{"formula": "Pt2Ge", "sg": "I4/mmm, tetragonal", "case": "neutral Pt vacancy, germanium-rich, 24 atoms/cell", "xc": "HSE06", "remark": "doubtful: it includes the strain energy of another functional's geometry", "defect formation enthalpy ΔHf [eV]": 0.72}
{"formula": "D022 NbAl3", "sg": "I4/mmm, tetragonal", "case": "vanadium-for-Al substitution (site 2 of 2), sublattice concentration 1/27", "xc": "PBEsol", "ΔE_sub [eV]": 1.70}
{"formula": "Ag3AsO4", "sg": "P-1", "case": "neutral Ag vacancy (site 1 of 4), 32-atom cell, from the pure elements", "xc": "LDA", "remark": "doubtful: it includes the strain energy of another functional's geometry", "defect formation enthalpy ΔHf [eV]": 0.57}
{"formula": "Co3RhNi4Cu6", "sg": "Pm, monoclinic", "xc": "PBEsol", "mean atomic volume [Å3/atom]": 11.1}
{"formula": "Ba2NiGe", "sg": "R3m, rhombohedral", "xc": "rev-vdW-DF2", "remark": "doubtful: it includes the strain energy of another functional's geometry", "formation energy [eV/atom]": -0.40}
{"formula": "TaCo4Cu", "sg": "F-43m, cubic", "case": "neutral antisite Cu on the Co sublattice, 24 atoms/cell", "xc": "HISS", "remark": "doubtful: the run may have ended in a false, metastable or unconverged electronic or spin state", "N(E) within ~0.4 eV of EF [states/eV per atom]": 0.310, "spin polarization near EF [%]": 4.11, "total spin moment per cell [μB]": 23.24, "maximum site-projected spin moment [μB]": 1.976}
{"formula": "AlTiTaO6(100)", "sg": "P42nm, tetragonal", "case": "slab thickness = 6.9 Å", "xc": "r2SCAN", "ionization potential [eV]": 8.17}
{"formula": "In3AlSb4", "sg": "P3m1", "case": "neutral Sb-on-In antisite (site 1 of 3), 32-atom cell", "xc": "r2SCAN", "average outward displacement of the defect's nearest neighbors [Å]": 0.125, "maximum atomic displacement in the host lattice [Å]": 0.135}